First-principles data

SnGaInZnN4 (P-42_1m) was studied in r2SCAN meta-GGA, where its bulk modulus equals 158 GPa.
Ni2MgO4 (P2/m) was studied in r2SCAN+U, where its bulk modulus equals 152 GPa.
Nb3Ta3Ti26N32 (R32) was studied in r2SCAN meta-GGA, where its bulk modulus equals 302 GPa.
Within r2SCAN meta-GGA, SrGa12O19 (P63/mmc) is found to have a bulk modulus of 197 GPa.
Within r2SCAN+rVV10, (CH4)2(S6) (P-3) is found to have a bulk modulus of 8 GPa.
Within r2SCAN+rVV10, TiCa2O4 (I4/mmm) is found to have a bulk modulus of 159 GPa.
Within r2SCAN+U, Mo3K7O13 (P1) is found to have a bulk modulus of 23 GPa.
Within r2SCAN meta-GGA, IrMgSi (Pnma) is found to have a bulk modulus of 160 GPa.